Formula, Space group, System, Method, "r_min(Bi–Te), charge state q = -1 [Å]", off-centre displacement of the Bi atom at charge -1 [Å]
trigonal Te, P3121, Bi on Te's site, DD-RSH-CAM, 2.96, 0.19